{"compound": "Ta substituting for Co at the Σ11 (113)[1-10] symmetric tilt grain boundary in fluorite CoSi2", "system": "one solute atom per 0.94 nm²", "method": "DFT-PBEsol", "remark": "not checked against measurements", "segregation energy from a substitutional site in bulk CoSi2 (negative if bound) (most stable site) [eV]": -1.67}